First-principles data

- cubic CoBaNaH6 in F-43m: M05 computed band gap 4.82 eV
- cubic AlRuSr2O6 in Fm-3m: HSE12s (remark: not the ground state) computed band gap 2.13 eV
- Ag4TiTe4 in I-42m: DFT (PBEsol) computed band gap 0.97 eV
- monoclinic Al5Cu2Ag2Ir in Cm: DFT-LDA computed band gap 0.00 eV
- tetragonal Cd2Co5Fe in I4/mmm: DFT (PBEsol) computed band gap 0.00 eV
- triclinic ZnGe2O5 in P-1: BLYP+D3(BJ) computed band gap 2.12 eV
- hexagonal NbS in P-6m2, +1.5% biaxial strain parallel to (0001): rSCAN computed band gap 0.00 eV
- cubic ZnCuIrCo in F-43m: DFT (PBEsol) computed band gap 0.00 eV
- orthorhombic BiSn4Ga2As in Aem2: HSE06 hybrid DFT computed band gap 0.00 eV
- Mg3Hg2STe4 in R3m, +3% uniaxial strain along [1-100]: HSE06 hybrid DFT computed band gap 1.03 eV
- WRuCu in I4mm, +1% biaxial strain in the (110) plane: r²SCAN+rVV10 computed band gap 0.00 eV
- Pt5Pd2Zn in I4/mmm, -1.2% biaxial strain in the (100) plane: DFT (PBEsol) computed band gap 0.00 eV
- GaB3N2P2, sheet, +2% uniaxial strain in its plane, at right angles to a shortest lattice vector: GFN1-xTB (tight binding) computed band gap 1.19 eV
- tetragonal AlGeTaO6 in P42nm: BLYP computed band gap 2.11 eV
- rhombohedral Ga7PAs4Sb2 in R3m, lattice parameters set to In7PAs4Sb2 values: HSE06 hybrid DFT computed band gap 0.00 eV
- SnHg3Se4 in I-42m, -1% uniaxial strain along [100]: DFT (PBEsol) computed band gap 0.00 eV
- Cr5Ir in P4/mmm, -3% biaxial strain in the (001) plane: DFT (PBEsol) computed band gap 0.00 eV
- triclinic C8H6N2O2Se4 in P-1, -0.8% biaxial strain parallel to (100): N12-SX computed band gap 1.31 eV
- monoclinic SnTa2O6 in C2/c, under biaxial strain of -4.5% in the (010) plane, other dimensions fixed: DD-RSH-CAM computed band gap 3.06 eV
- cubic RhLiRb2F6 in Fm-3m: HSE06 hybrid DFT computed band gap 4.43 eV
- cubic AlTiLa2Se6 in Fm-3m: r2SCAN meta-GGA computed band gap 0.00 eV
- orthorhombic GaRuMg in Amm2: HISS computed band gap 0.00 eV
- rhombohedral Al3ScBN5 in R3m: HSE06 hybrid DFT computed band gap 4.00 eV
- tetragonal ZnHgMg2S4 in I-42m, [100]–[001] shear strain: +0.75%: r²SCANh computed band gap 2.79 eV
- hexagonal Al2InC in P63/mmc, under 2 GPa: r²SCAN+rVV10 computed band gap 0.00 eV
- rhombohedral TiNiO3 in R32, 88% unlike-species pairs, R32 ordering: PBEsol+DMFT (remark: not the ground state) computed band gap 2.94 eV
- monoclinic ordered Mg0.5Hg0.5S in Cm: HSE06 hybrid DFT computed band gap 2.07 eV
- tetragonal KRbH2I4 in I422, 33% unlike-species pairs, I422 ordering: DD-RSH-CAM computed band gap 5.90 eV
- monoclinic In2CuPd6 in C2/m: r2SCAN meta-GGA computed band gap 0.00 eV
- tetragonal TiZr3Ba4O12 in P4/mmm, under 4 GPa: r2SCAN meta-GGA computed band gap 2.30 eV
- C10H16N4O4 in P21/c, at 3 GPa: DSH computed band gap 6.76 eV
- hexagonal AlIrSc in P-62m: PBEsol+SOC computed band gap 0.00 eV